Simulation summary

OH-terminated m-ZrO2(-111) (4.5 bridging OH nm⁻²), Co atom (in C12H10Co2O6; bonded to 4 C and Co, and to O of the surface) of reacted dicobalt hexacarbonyl tert-butylacetylene (rearranged), coverage 0.75 per nm² by r2SCAN ΔSCF on r2SCAN+rVV10 geometries (remark: not checked against measurements; other products may be lower; less sure for a transition metal in a compound) -> core-level Co 2p3/2 binding-energy shift (relative to Co bonded to 5 C and Co in gaseous CCTBA) -0.81 eV, initial-state part of the Co 2p3/2 shift (relative to Co bonded to 5 C and Co in gaseous CCTBA) -0.06 eV, final-state (screening) part of the Co 2p3/2 shift (relative to Co bonded to 5 C and Co in gaseous CCTBA) -0.75 eV
bare Co(0001), surface Co atom (bonded to 9 Co, and to C and Mo of the adsorbate; 0.1 Å above the adsorbate-free surface's top heavy atom; one of 3 alike) beside the adsorbed product of the step Mo(CO)6 → Mo(CO)5* + CO*, coverage 1.19 per nm² by RPBE ΔSCF on r2SCAN+rVV10 geometries (remark: its lab check passed, but had no case like this; the product may have lower forms; about the mean of a spin-split line) -> core-level Co 2p3/2 binding-energy shift (relative to the substrate's own line) -0.12 eV
pristine CoSi2(111) terminated by a complete Si–Co–Si triple layer, surface Co atom (bonded to H and 7 Si, and to C of the adsorbate; 0.4 Å below the adsorbate-free surface's top heavy atom) beside intact adsorbed NiCp2, coverage 0.91 per nm² by PBEsol ΔSCF on r2SCAN+rVV10 geometries (remark: its lab check passed, but had no case like this; partly dissociated, with a bond stretched by over 18%) -> core-level Co 2p3/2 binding-energy shift (relative to the substrate's own line) -0.09 eV